| Formula | System | Functional | Specific surface energy [J/m2] |
|---|---|---|---|
| β-Mn-type W$_{3}$Al$_{2}$C(1 1 1) | - | r²SCAN | 2.33 |
| fingerite (Cu$_{11}$V$_{6}$O$_{26}$) | (1 $\bar{1}$ 0) facet | r2SCAN+U | 0.55 |